Simulation summary

r²SCAN+rVV10 run on polar orthorhombic (Pca21) HfO2, (011) film at -2% biaxial strain (remark: not checked against measurements) finished: lattice parameter a = 5.126 Å, b-axis length = 5.023 Å, cell length c = 5.033 Å
DFT-PBEsol run on zinc blende GaN doped with 20.8% B on the cation sites, no applied stress, one SQS realization with cell contents Ga38B10N48 (remark: not checked against measurements) finished: lattice parameter a = 4.318 Å
DFT-r2SCAN run on NaCl-type AlN with beryllium substituting for 2.08% of the cations and oxygen for 2.08% of the anions, no applied stress, one SQS realization with cell contents Al47BeN47O (remark: not checked against measurements) finished: lattice parameter a = 4.035 Å
r²SCAN+rVV10 run on the 180° domain wall on (11-20) in wurtzite Al0.958B0.042N, the armchair inversion boundary, one random arrangement of 240 sites finished: a-axis lattice constant of the single-domain state = 3.083 Å, c-axis lattice constant of the single-domain state = 4.940 Å
RPBE run on NaCl-type yttrium arsenide finished: lattice parameter a = 5.876 Å; vs experimental value: a = 5.796 Å (NaCl structure)
r²SCAN+rVV10 run on Gd-substituted polar orthorhombic ZrO2 with Gd on 12.5% of cation sites and 3.12% of the O sites vacant to compensate it, (001) film, εxx = εyy = 0%, single SQS cell (Zr28Gd4O62) (remark: not checked against measurements; a more distorted form of the stress-free polar phase is lower) finished: lattice parameter a = 5.293 Å, b-axis length = 5.110 Å, cell length c = 5.168 Å
r²SCAN+rVV10 run on rs-GaN with 8.33 cation% Ca and 4.17 cation% Ta, no applied stress, one SQS realization with cell contents Ga42Ca4Ta2N48 (remark: not checked against measurements) finished: lattice parameter a = 4.288 Å
DFT (LDA) run on rutile TiO2 supercell (16 formula units) with 1 La substituting for Ti and 1 F for O, most stable of the configurations tested, unstressed, monoclinic Cm, axes as in ideal rutile with a ≤ b (remark: not checked against measurements; the rutile cell is partly reconstructed; the rutile cell can't hold a distortion that may lower it) finished: lattice parameter a = 4.583 Å, cell length b = 4.587 Å, unit-cell dimension c = 2.988 Å, volume per f.u. = 31.40 Å³, max. cell-angle deviation from 90° = 1.1 degrees